{"compound": "BH₂ on Ru(0001) with 3.1 Me-amd nm⁻² preadsorbed", "system": "1.59 nm² cell, Me-amd: N,N'-dimethylacetamidinate", "method": "rev-vdW-DF2", "minimum adsorbate–surface B–Ru distance [Å]": 2.12, "minimum adsorbate–surface H–Ru distance [Å]": 1.73, "max. B-H bond length (adsorbate) [Å]": 1.36}